Calculated properties

With ωB97M-V//r2SCAN+rVV10, we obtain for the reaction O-H* + Ru(tmm)(CO)3 → O-Ru(CO)3(tmm·H)* (Ru(tmm)(CO)3 = tricarbonyl(trimethylenemethane)ruthenium) at a full inhibitor layer of bis(dimethylamino)dimethylsilane (bound by SiMe2(NMe2)2 + H* → SiC4H12N* + C2H7N; 3.1 per nm²), less one molecule per cell, on amorphous Ta₂O₅ with 4.7 OH/nm² (1.27 nm² cell) (remark: not checked against measurements; one patch of a glass that a learned potential made; the slab has a lower form) a final-state energy with products adsorbed, relative to reactants at infinite separation of -0.60 eV.
With optB88-vdW//r2SCAN+rVV10, we obtain for the reaction SiMe3(OMe) → C4H11OSi* + H* (by C-H scission; SiMe3(OMe) = methoxytrimethylsilane) on clean molybdenum (110) surface (1.12 nm² cell) (remark: not checked against measurements) a final-state energy with products adsorbed, relative to reactants at infinite separation of -1.79 eV.
With RPBE//rev-vdW-DF2, we obtain for N₂H₄* → NH₂NH* + H* on Ir(111) (remark: not checked against measurements) a reaction energy at infinite separation of the adsorbed species of -0.24 eV.
With optB88-vdW//r2SCAN+rVV10, we obtain for the reaction Hf(OtBu)4 → C16H35HfO4* + H* (by C-H scission; Hf(OtBu)4 = tetrakis(tert-butoxo)hafnium) at a full inhibitor layer of trimethoxy(propyl)silane (bound by Si(nPr)(OMe)3 → SiC5H13O2* + CH2O* + ½ H2; 2.0 per nm²) on clean tungsten (110) surface (1.48 nm² cell) (remark: not checked against measurements; the inhibitors move aside, over an unknown barrier) a final-state energy with products adsorbed, relative to reactants at infinite separation of -0.20 eV.
With optB88-vdW//rev-vdW-DF2, we obtain for the reaction cyclo[C(CH3)(NCH3)N(CH3)Si]* → SiN(C(CH3)(NCH3))(CH3)* on Ru(10-11) (remark: not checked against measurements; a pose with a barely broken bond is lower) a reaction energy at infinite separation of the adsorbed species of -0.40 eV.
With optB88-vdW//rev-vdW-DF2, we obtain for the conversion of adsorbed Al(C₂H₅)₃Br and adsorbed ScBr₂ into adsorbed Al(C₂H₅)₂Br and adsorbed Sc(C₂H₅)Br₂ on Al/Sc-terminated Al₃Sc(111) (remark: this method puts whole depositions too far uphill) a reaction energy at infinite separation of the adsorbed species of -0.70 eV.
With r2SCAN+rVV10, we obtain for the reaction SiCl4 → SiCl3* + Cl* (opening one of the surface's Si-Si bonds) on H-terminated Si(100)-(2×1), one H per surface dimer atom (1.18 nm² cell) (remark: not checked against measurements; other bonds change too) a final-state energy with products adsorbed, relative to reactants at infinite separation of -0.14 eV.
With RPBE//rev-vdW-DF2, we obtain for the reaction between adsorbed Al(CH₃CH(CH₂)CH₃)2 and adsorbed CuI that yields adsorbed Al(CH₃CH(CH₂)CH₃)2I and an adsorbed Cu atom on the Al-terminated (001) surface of θ-CuAl₂ (remark: this method puts whole depositions too far uphill; the surface itself rearranges) a reaction energy at infinite separation of the adsorbed species of 0.35 eV.
With r2SCAN+rVV10//rev-vdW-DF2, we obtain for the reaction Al(N(CH₃)₂)* → Al* + N(CH₃)₂* on Al/Ni-terminated NiAl(110) (remark: this method puts whole depositions too far uphill) a reaction energy at infinite separation of the adsorbed species of 1.23 eV.
Calculations on the etch step (*N)2(*NH)SiF + PF5(g) → (*N)2SiF2···*NH(PF4) (PF5 adding across the Si-N back bond (to *NH)) on β-Si₃N₄(0001) surface with 6.0 NH₂ groups and 6.0 NH groups per nm² (1.50 nm² cell) with RPBE//r2SCAN+rVV10 (remark: not checked against measurements; other bonds change too) yield a reaction energy ΔEr (product relative to isolated reactants) of 4.46 eV.
Calculations on the reaction Ti(NH3)Br* → TiBr* + NH3* on N/Ti-terminated TiN(100) with r2SCAN+rVV10//rev-vdW-DF2 (remark: this method puts whole depositions too far uphill) yield a reaction energy at infinite separation of the adsorbed species of 0.31 eV.
With ωB97M-V//r2SCAN+rVV10, we obtain for the reaction O-H* + O-Zr(C5H5)(NMe2)2* → (O)2Zr(C5H5)(NMe2)* + HNMe2 (later ligand exchange; following O-H* + ZrCp(NMe2)3 → O-Zr(C5H5)(NMe2)2* + HNMe2; the grafted Zr is bonded to two O of the surface) on hydroxylated monoclinic ZrO₂(1̄11) surface with a bridging OH density of 4.5 nm⁻² (1.33 nm² cell) (remark: not checked against measurements; may be largely strain) an overall reaction energy, products separated of 0.74 eV, a reaction energy, final state = products on the surface before desorption of 0.14 eV and an energy cost of desorbing the gaseous product from the surface of 0.60 eV.
Calculations on the reaction CH3C(O)NC* → CH3CO* + CN* on Cu(111) with rev-vdW-DF2 (remark: not checked against measurements) yield a reaction energy at infinite separation of the adsorbed species of 0.49 eV.
With r2SCAN+rVV10, we obtain for the reaction Ru(PhEt)(Et-chd) → Ru(PhEt)* + Et-chd (Ru(PhEt)(Et-chd) = (1-ethyl-1,4-cyclohexadiene)(ethylbenzene)ruthenium) at a full inhibitor layer of (dimethylamino)trimethylsilane (bound by SiMe3(NMe2) + H* → SiC3H9* + C2H7N; 0.7 per nm²) on methylated amorphous SiO2 (a model of SiOCH), with 2.8 Si-CH3 and 1.4 OH per nm² (1.45 nm² cell) (remark: not checked against measurements; one patch of a glass that a learned potential made; the slab may have a lower form) an overall reaction energy, separated reactants to separated products of 3.24 eV.
With optB88-vdW//rev-vdW-DF2, we obtain for H atom transfer from adsorbed CHOH to the Si-terminated (112) surface of tetragonal WSi₂, leaving COH* (remark: not checked against measurements; the surface itself rearranges) a reaction energy at infinite separation of the adsorbed species of -0.02 eV.
With optB88-vdW//rev-vdW-DF2, we obtain for the reaction of adsorbed Si₃H₈ with adsorbed I to form adsorbed SiH₃SiH₂SiH₂ and adsorbed HI on the Si-terminated (101̄2) facet of TaSi₂ (remark: not checked against measurements; the surface itself rearranges) a reaction energy at infinite separation of the adsorbed species of 0.78 eV.
Calculations on the decomposition of surface-bound CH₃OH to surface-bound CH₃ and OH on silicon-terminated Mo₃Si(110) with optB88-vdW//rev-vdW-DF2 (remark: not checked against measurements) yield a reaction energy at infinite separation of the adsorbed species of -1.08 eV.
Calculations on the reaction N2H4* → NH2NH* + H* on Rh(111) precovered with 6.0 Cl per nm² (1.01 nm² cell) with RPBE//rev-vdW-DF2 (remark: not checked against measurements) yield a reaction energy at infinite separation of the adsorbed species of 0.34 eV.
Calculations on transfer of one H atom from adsorbed cyclo[CH₂CH₂CH₂CH₂CH₂] to the surface, giving cyclo[CH₂CH₂CH₂CH₂CH]*, on the silicon-terminated (111) facet of CoSi₂ with rev-vdW-DF2 (remark: not checked against measurements) yield a reaction energy at infinite separation of the adsorbed species of -0.16 eV.
Calculations on the elementary step SiCl₃I* → SiCl₂I* + Cl* on the Ru/Si-terminated (110) surface of RuSi in the CsCl structure type with rev-vdW-DF2 (remark: not checked against measurements) yield a reaction energy at infinite separation of the adsorbed species of -1.19 eV.
Calculations on the reaction Ir(Cp)* → Ir* + (Cp)* on Al/Ir-terminated IrAl(110) with RPBE//rev-vdW-DF2 (remark: this method puts whole depositions too far uphill) yield a reaction energy at infinite separation of the adsorbed species of 1.39 eV.
Calculations on the reaction Ta(CH3)3* → Ta(CH3)2* + CH3* on Al-terminated Al3Ta(110) with optB88-vdW//rev-vdW-DF2 (remark: this method puts whole depositions too far uphill) yield a reaction energy at infinite separation of the adsorbed species of 0.04 eV.
With rev-vdW-DF2, we obtain for the reaction CH2NH2* → CH2* + NH2* on Hf/N-terminated HfN(100) (remark: not checked against measurements; the program warned about an electronic state) a reaction energy at infinite separation of the adsorbed species of -0.17 eV.